SevenNet-0 (machine-learned potential) predicts that monoclinic NbW₃CoNi₃Ge₄ in Pm, #6 has a formation energy per atom of -0.2 eV per atom.
HSE06 gives a neutral vacant scandium site (Va_{Sc}) in tetragonal Sc₂PdCu in P4/mmm, #123 (32-atom host supercell) a density of states N(E) averaged over approximately EF ± 0.4 eV of 0.551 states/eV per atom.
HSE06 predicts that a bromine-for-oxygen substitution (Br_{O}) (next to 1 W) in wolframite-type magnesium tungstate in P2/c, #13 (sublattice concentration 1/16) has a substitutional energy of 4.7 eV.
MACE-MPA-0 (machine-learned potential) gives orthorhombic ordered Ba₀.₅Ca₀.₅O in Pnma, #62 a formation energy per atom of -2.8 eV per atom.
HLE16 predicts that the (10-10) face of hexagonal Cd₃S₂Se in P6₃mc, #186 (slab thickness = 10.9 Å) has a CBM depth below vacuum of 4.8 eV.
r²SCAN gives a neutral vacant antimony site (Va_{Sb}) in monoclinic Rh₄Sn₃Sb in Pm, #6 (32 atoms per supercell, pure elements as reference) a formation energy E_f of 3.7 eV.
HSE06 predicts that Pb4SeTe3 in Cmmm has a computed largest spacing between adjacent energy levels near the Fermi level of 0.891 eV and a computed highest occupied to lowest unoccupied eigenvalue gap of 0.891 eV.
HSEsol predicts that cubic Ba₄CaSn₃O₁₂ in Im-3m, #229 has a density of states N(E) averaged over approximately EF ± 0.4 eV of 0.613 states/eV per atom.